DFT results

hydroxylated monoclinic HfO2(001) surface with a bridging OH density of 7.6 nm⁻², reaction O-H* + MgCp2 → O-Mg(C5H5)* + CpH (first ligand exchange), periodic surface cell, 1.06 nm²
functional: ωB97M-V//r2SCAN+rVV10
remark: r2SCAN+rVV10 missed its lab check on barriers; a higher saddle may lie on the way; the path ends above the lowest product, and the step's own rise may be far lower
maximum uphill energy along the full pathway through desorption, from any state to any later one: 0.57 eV